DFT results

ZnCdGa4O8 (F-43m), -3% biaxial strain in the (001) plane
functional: GFN1-xTB (tight binding)
atomic volume: 11.6 A^3/atom

WPt (Pmma)
functional: SevenNet-l3i5 (machine-learned potential)
atomic volume: 15.6 A^3/atom